Simulation summary

compound & system & method & remark & result \\
\hline
gaseous TaHF4 & name: tetrafluorohydridotantalum & ωB97M-V without VV10//ωB97X-D3(BJ) & - & μ 0.05 D \\
gaseous [AlF3]2 & name: aluminium trifluoride dimer & ωB97M-V without VV10//ωB97X-D3(BJ) & - & μ 0.01 D \\
gaseous Ni(PMe3)3 & - & PBE0-D3(BJ) & - & electric dipole moment 0.27 D; HOMO eigenvalue -4.37 eV; calculated E$_{gap}$ (HOMO-LUMO) 3.91 eV; ZPVE 897.8 kJ mol⁻¹; standard molar entropy at 298 K 680 J/(mol K); harmonic vibrational frequency of the most intense IR band 945 1/cm \\
an isolated pair of neutral Cu and Cs atoms & lowest electronic state found, positive if the Cs end is positive & scalar-relativistic r2SCAN & - & net electric dipole at a pair distance of 0.8 Å 1.09 D; net electric dipole at a pair distance of 0.9 Å 2.02 D; net electric dipole at a pair distance of 1 Å 3.49 D; net electric dipole at a pair distance of 1.1 Å 4.61 D; net electric dipole at a pair distance of 1.2 Å 5.33 D; net electric dipole at a pair distance of 1.3 Å 5.78 D \\
gaseous YCl3(CO) & name: carbonyltrichloroyttrium & ωB97M-V without VV10//ωB97X-D3(BJ) & - & μ 1.84 D \\
gaseous Al(C14H22N5)(Me)2 (C14H22N5 has SMILES Cc1cc(C)n(CC[N-]CCn2nc(C)cc2C)n1) & from the crystal with space group P21/c, 4 formula units per primitive cell & rev-vdW-DF2 & - & dipole moment μ 3.89 D; average Al–N bond length 1.935 angstrom; average Al–C bond length 1.984 angstrom \\
gaseous SiOCl2 & name: dichlorooxosilicon & ωB97M-V without VV10//ωB97X-D3(BJ) & - & μ 3.27 D \\
pair of neutral N and Kr atoms in vacuum & lowest-energy state found, μ > 0 for Kr(δ+) polarity & scalar-relativistic r2SCAN & - & net electric dipole at a pair distance of 1.5 Å 3.34 D; net electric dipole at a pair distance of 1.6 Å 3.38 D; net electric dipole at a pair distance of 1.8 Å 3.25 D; net electric dipole at a pair distance of 2 Å 1.15 D; net electric dipole at a pair distance of 2.2 Å 0.87 D; net electric dipole at a pair distance of 2.4 Å 0.57 D \\
gaseous Co(guan)2 & guan: N,N'-diisopropyl-2-dimethylamidoguanidinato & PBE0-D3(BJ) & a ground state's spin is unsure & electric dipole moment 0.12 D; HOMO eigenvalue -5.42 eV; calculated E$_{gap}$ (HOMO-LUMO) 5.17 eV; ZPVE 1520.8 kJ mol⁻¹; standard molar entropy at 298 K 838 J/(mol K); harmonic vibrational frequency of the most intense IR band 1528 1/cm \\
gaseous ZrF4 & - & PBE0-D3(BJ) & - & electric dipole moment 0.00 D; HOMO eigenvalue -12.21 eV; calculated E$_{gap}$ (HOMO-LUMO) 11.00 eV; ZPVE 21.3 kJ mol⁻¹; standard molar entropy at 298 K 322 J/(mol K); harmonic vibrational frequency of the most intense IR band 680 1/cm \\
gaseous Lu(OtBu)3 & - & PBE0-D3(BJ) & - & electric dipole moment 0.17 D; HOMO eigenvalue -7.01 eV; calculated E$_{gap}$ (HOMO-LUMO) 5.50 eV; ZPVE 983.5 kJ mol⁻¹; standard molar entropy at 298 K 704 J/(mol K); harmonic vibrational frequency of the most intense IR band 1240 1/cm \\
gaseous GaMe3(OMe2) & name: (dimethyl ether)trimethylgallium & ωB97M-V without VV10//ωB97X-D3(BJ) & - & μ 3.54 D \\
pair of neutral Se and Ag atoms in vacuum & lowest-energy state found, μ > 0 for Ag(δ+) polarity & scalar-relativistic r2SCAN & - & net electric dipole at a pair distance of 0.7 Å -0.18 D; net electric dipole at a pair distance of 0.8 Å -1.43 D; net electric dipole at a pair distance of 0.9 Å -0.66 D; net electric dipole at a pair distance of 1 Å 0.14 D; net electric dipole at a pair distance of 1.1 Å 0.80 D; net electric dipole at a pair distance of 1.2 Å 0.41 D \\
gaseous Ga(vinyl)2 & name: divinylgallium & ωB97M-V without VV10//ωB97X-D3(BJ) & - & μ 0.38 D \\
gaseous Zn(C9H16NO)2 (C9H16NO has SMILES CCCCN=C(C)C=C(C)[O-]) & from the crystal with space group P-1, 2 formula units per primitive cell & rev-vdW-DF2 & - & dipole moment μ 3.02 D; lowest harmonic wavenumber 19 1/cm; average Zn–O bond length 1.960 angstrom; average Zn–N bond length 1.989 angstrom \\
pair of neutral Xe and Ba atoms in vacuum & lowest-energy state found, μ > 0 for Ba(δ+) polarity & scalar-relativistic r2SCAN & - & net electric dipole at a pair distance of 3.75 Å -2.56 D; net electric dipole at a pair distance of 4 Å -2.13 D; net electric dipole at a pair distance of 4.4 Å -1.39 D \\
gaseous Zr(CH3)Cl3 & - & ωB97X-D3(BJ) & - & dipole moment μ 1.37 D \\
gaseous InOBr & name: bromooxoindium & ωB97M-V without VV10//ωB97X-D3(BJ) & - & μ 3.83 D \\
gaseous PH(NHMe)2 & name: bis(methylamino)phosphine & ωB97M-V without VV10//ωB97X-D3(BJ) & - & μ 2.23 D \\
gaseous Ru(cyclo[C(CH(CH2)(CH3))CHCHC(CH3)CHCH])(chd) & chd: 1,3-cyclohexadiene & ωB97X-D3(BJ) & - & dipole moment μ 2.44 D \\
pair of neutral Be and Ir atoms in vacuum & lowest-energy state found, μ > 0 for Ir(δ+) polarity & scalar-relativistic r2SCAN & - & net electric dipole at a pair distance of 0.45 Å -1.12 D; net electric dipole at a pair distance of 0.5 Å -1.02 D; net electric dipole at a pair distance of 0.6 Å -0.92 D; net electric dipole at a pair distance of 0.7 Å -1.06 D; net electric dipole at a pair distance of 0.8 Å -1.51 D; net electric dipole at a pair distance of 0.9 Å -1.96 D \\
gaseous SnCl2 & - & PBE0-D3(BJ) & - & electric dipole moment 3.18 D; HOMO eigenvalue -8.05 eV; calculated E$_{gap}$ (HOMO-LUMO) 4.89 eV; ZPVE 4.9 kJ mol⁻¹; standard molar entropy at 298 K 305 J/(mol K); harmonic vibrational frequency of the most intense IR band 339 1/cm \\
gaseous TiCp(NMe2) & name: (cyclopentadienyl)(dimethylamido)titanium & ωB97M-V without VV10//ωB97X-D3(BJ) & - & μ 1.25 D \\
pair of neutral H and Sr atoms in vacuum & lowest-energy state found, μ > 0 for Sr(δ+) polarity & scalar-relativistic r2SCAN & - & net electric dipole at a pair distance of 0.25 Å 0.39 D; net electric dipole at a pair distance of 0.3 Å 0.48 D; net electric dipole at a pair distance of 0.35 Å 0.57 D; net electric dipole at a pair distance of 0.4 Å 0.64 D; net electric dipole at a pair distance of 0.45 Å 0.69 D; net electric dipole at a pair distance of 0.5 Å 0.76 D \\
gaseous Ir(NH2)2 & name: diamidoiridium & ωB97M-V without VV10//ωB97X-D3(BJ) & - & μ 1.23 D \\
gaseous SeMe(NH2) & - & PBE0-D3(BJ) & - & electric dipole moment 0.45 D; HOMO eigenvalue -6.19 eV; calculated E$_{gap}$ (HOMO-LUMO) 5.75 eV; ZPVE 167.1 kJ mol⁻¹; standard molar entropy at 298 K 301 J/(mol K); harmonic vibrational frequency of the most intense IR band 818 1/cm \\
gaseous Ba(iPr-amd)2 & iPr-amd: N,N'-diisopropylacetamidinato & PBE0-D3(BJ) & - & electric dipole moment 2.13 D; HOMO eigenvalue -5.10 eV; calculated E$_{gap}$ (HOMO-LUMO) 4.42 eV; ZPVE 1276.1 kJ mol⁻¹; standard molar entropy at 298 K 751 J/(mol K); harmonic vibrational frequency of the most intense IR band 1565 1/cm \\
gaseous Ru(iPrCp) & name: (isopropylcyclopentadienyl)ruthenium & ωB97M-V without VV10//ωB97X-D3(BJ) & - & μ 1.48 D \\
gaseous SiFBr & name: bromofluorosilylene & ωB97M-V without VV10//ωB97X-D3(BJ) & - & μ 1.29 D; mean static electronic polarisability 7.70 Å^3 \\
gaseous RhH(CH3O)Cl(PF3)2 & - & ωB97X-D3(BJ) & a species has a lower, rearranged form & dipole moment μ 3.45 D \\
gaseous Au(PF3)Cl & from the crystal with space group Pnma, 4 formula units per primitive cell & rev-vdW-DF2 & - & dipole moment μ 3.54 D; lowest harmonic wavenumber 68 1/cm; average Au–Cl bond length 2.238 angstrom; average Au–P bond length 2.172 angstrom \\
gaseous WCl5(AsH3) & name: (arsine)pentachlorotungsten & ωB97M-V without VV10//ωB97X-D3(BJ) & - & μ 4.64 D \\